Calculated properties

formula; case; method; remark; out-of-plane IR intensity per cell [km/mol]
alpha-cristobalite SiO2 (101) surface carrying 4.9 × 10¹⁴ single silanols/cm²; "band of the Si-O stretch of OH bonded to Si (mixed with the motion of the slab's own bonds; the lower in wavenumber of 2 such; one mode per cell) at the reacting site after the step O-SiMe3* + AlMe2(OiPr) → O-AlMe(OiPr)* + SiMe4 (earlier: SiMe3(NMe2) binds at O-H and loses NMe2 as HNMe2), simulation cell of 1.6 nm²"; PBEsol; "not checked against measurements; the product may have lower forms"; 48